4H-silicon carbide (P63mc), Ag_Si center, 4H polytype, charge -1, spin 1, on the hexagonal site of Si, about C3v symmetry, nucleus: Ag with 4 C at 2.13 to 2.15 Å, part of the defect, 2.14 Å from the atom with the most spin / r2SCAN on HSE06 geometries (remark: transition-metal guests' couplings missed their lab check; the orbital term is left out, and may be large) / anisotropic ¹⁰⁷Ag hyperfine constant b (A_∥ = a + 2b): 10.5 MHz
rutile tin dioxide, Ag_Sn center, charge 0, spin 1/2, about C2h symmetry, nucleus: Ag with 6 O at 2.02 to 2.17 Å, part of the defect and with the most spin / hybrid DFT (HSE06) (remark: transition-metal guests' couplings missed their lab check; the orbital term is left out, and may be large) / anisotropic ¹⁰⁷Ag hyperfine constant b (A_∥ = a + 2b): -24.3 MHz
beta-gallium oxide, Ag_Ga center, charge 0, spin 1, on the Ga site with 6 O at a mean 2.00 Å, about Cs symmetry, nucleus: Ag with 6 O at 2.08 to 2.18 Å, part of the defect and with the most spin / DD-PBE0 on HSE06 geometries (remark: transition-metal guests' couplings missed their lab check; the orbital term is left out, and may be large) / anisotropic ¹⁰⁷Ag hyperfine constant b (A_∥ = a + 2b): 3.03 MHz